DFT results

zirconium(IV) molybdate (ZrMo2O8), two-dimensional crystal by GGA-PBE -> ionization energy 8.80 eV
ordered VS1.5Se0.5, two-dimensional crystal, +2% in-plane biaxial strain by r²SCAN (remark: doubtful) -> ionization energy 5.98 eV
plumbous oxide (PbO), two-dimensional crystal, +1.5% in-plane biaxial strain by HSE06@PBE -> ionization energy 5.75 eV
Be1 C1 S1 Si1, two-dimensional crystal by r²SCAN (remark: doubtful) -> ionization energy 4.98 eV
W2MoTe6, sheet by GGA-PBEsol -> ionization energy 4.81 eV
indium(II) telluride (InTe), two-dimensional crystal by HSE06@PBE -> ionization energy 5.74 eV
ordered WS0.5Se1.5, two-dimensional crystal by GGA-PBE (remark: doubtful) -> ionization energy 5.37 eV
molybdenum(IV) selenide (MoSe2), two-dimensional crystal, uniaxial strain of +2.4% in the sheet plane, transverse to the shortest primitive vector, no Poisson relaxation by GGA-PBE -> ionization energy 5.37 eV
ZrTi3S8, sheet by HSE -> ionization energy 6.43 eV
Pt1 S2 Se2 Sn1, two-dimensional crystal, -1.2% in-plane biaxial strain by rVV10 (remark: doubtful) -> ionization energy 5.91 eV
ZrSn2SSe5, sheet by GGA-PBE (remark: doubtful) -> ionization energy 5.84 eV
SnSb2Te4, sheet by HSE06@PBE -> ionization energy 4.78 eV
Hf2 S5 Se1 Zr1, two-dimensional crystal by GGA-PBE -> ionization energy 6.13 eV
Sn2SO, sheet, +2% biaxial strain in its plane by RPBE (remark: doubtful) -> ionization energy 5.10 eV
SnGeBi4Te8, sheet, +3% uniaxial strain in its plane, at right angles to a shortest lattice vector, other dimensions held by GGA-PBE -> ionization energy 5.07 eV
ordered WS1.5Se0.5, two-dimensional crystal, +0.75% in-plane biaxial strain by HSE (remark: doubtful) -> ionization energy 5.74 eV
tungsten(IV) telluride (WTe2), two-dimensional crystal by r²SCAN -> ionization energy 4.87 eV
Sb2S3, sheet, -1% biaxial strain in its plane by BLYP+D3 -> ionization energy 5.85 eV
ordered Hf0.5Zr0.5Se3, two-dimensional crystal, +1% in-plane biaxial strain by GGA-PBEsol (remark: doubtful) -> ionization energy 5.27 eV
Cl3 Cr2 F3, two-dimensional crystal, uniaxially strained in-plane by +1.6%, normal to a shortest lattice vector by GGA-PBE (remark: doubtful) -> ionization energy 6.31 eV
tin(II) oxide (SnO), two-dimensional crystal by GGA-PBE -> ionization energy 5.39 eV
SnSe2, sheet by GGA-PBE -> ionization energy 6.24 eV
Mo1 Se1 Te1, two-dimensional crystal, +4.8% in-plane biaxial strain by HSEsol (remark: doubtful) -> ionization energy 5.88 eV
GST-124 (GeSb2Te4), two-dimensional crystal by SCAN (remark: doubtful) -> ionization energy 4.63 eV
Bi1 Sb1 Te3, two-dimensional crystal by PBEsol+D3(BJ) -> ionization energy 4.97 eV
Bi1 In1 Nb2 S4 Se4, two-dimensional crystal by PW91 -> ionization energy 5.75 eV
CdSeMoO6, sheet, +0.5% biaxial strain in its plane by revTPSS -> ionization energy 8.49 eV
HfZrO3Te, sheet, +2% uniaxial strain along a shortest lattice vector, other dimensions held by GGA-PBEsol (remark: doubtful) -> ionization energy 5.13 eV
ZrSe2, sheet by r²SCAN -> ionization energy 6.02 eV
ordered SnS1.5Se0.5, two-dimensional crystal by GGA-PBEsol (remark: doubtful) -> ionization energy 6.23 eV
Bi2 Br1 Cl4 I1, two-dimensional crystal, +1% in-plane biaxial strain by GGA-PBEsol (remark: doubtful) -> ionization energy 7.30 eV
platinum disulphide (PtS2), two-dimensional crystal by GGA-PBEsol -> ionization energy 6.33 eV